DFT results

| Formula | Space group | System | Functional | Remark | Substitution energy [eV] |
|---|---|---|---|---|---|
| In7Sn3 | P63mc | Mg substituting for In (6-fold site), 1 in 28 | vdW-DF2 | - | -0.01 |
| Ga2 S1 Se3 Zn1 | No. 1 | point defect Li_Zn, 1 in 5 | r²SCAN-L | doubtful: it includes the strain energy of another functional's geometry | 0.24 |
| C1 Si7 | No. 115 | point defect B_Si (site 2 of 4), 1 in 28 | PET-OMat-S (machine-learned potential) | - | 1.36 |
| fluorite-type PtSn2 | Fm-3m | V substituting for Pt, 1 in 8 | SevenNet-0 (machine-learned potential) | - | 1.28 |
| SnGe6Se3Te4 | Cm | Cu substituting for Sn, 1 in 4 | HSE06 | doubtful: it includes the strain energy of another functional's geometry | 0.36 |
| La3 O3 Sn1 | No. 12 | point defect Ga_Sn, 1 in 4 | r2SCAN | doubtful | 0.81 |
| mullite-type Bi2Fe4O9 | - | point defect Cd_Bi, 1 in 4 | r²SCAN+rVV10 | not the ground state; doubtful: it includes the strain energy of another functional's geometry | 1.70 |
| Y2RhSi3 | P63/mmc | Ta substituting for Y (next to 12 Si), 1 in 8 | r2SCAN | - | 2.89 |
| HfZr3Al2C2 | P3m1 | N substituting for C (next to 6 Zr), 1 in 8 | HSE06 | doubtful: it includes the strain energy of another functional's geometry | -1.85 |
| NpSi3 | P4/mmm | Ti substituting for Np, 1 in 8 | optB88-vdW | doubtful: it includes the strain energy of another functional's geometry | 1.07 |
| L12 TaRh3 | - | point defect Mg_Ta, 1 in 8 | optB88-vdW | doubtful: it includes the strain energy of another functional's geometry | 1.70 |
| NiAs-type SnCu | - | point defect Sb_Sn, 1 in 16 | r2SCAN | - | 0.08 |
| Hf2 S5 Se1 Sn1 | No. 156 | point defect P_Se, 1 in 4 | MACE-MPA-0+D3(BJ) (machine-learned potential) | - | 1.79 |
| ordered In0.4Al0.6Sb | No. 8 | point defect Ga_In, 1 in 6 | vdW-DF-cx | doubtful: it includes the strain energy of another functional's geometry | -0.12 |
| Pd1 Te4 V1 | - | point defect Cr_V in a sheet, 1 in 6 | HSE06 | doubtful: it includes the strain energy of another functional's geometry | 1.10 |
| Hf2RuSi2 | C2/m | Co substituting for Ru, 1 in 6 | PBEsol | - | 0.05 |